{"compound": "Gd/F co-substituted polar orthorhombic Hf0.5Zr0.5O2, Gd at 12.5% of the cation sublattice and F at 6.25% of the anion sublattice", "system": "stress-free, one quasi-random Hf14Zr14Gd4O60F4 cell, lowest unconstrained path found for polarization reversal in 32 formula units", "method": "r2SCAN+rVV10", "remark": "not checked against measurements; may be too low", "polarisation switching barrier [meV per formula unit]": 46.3}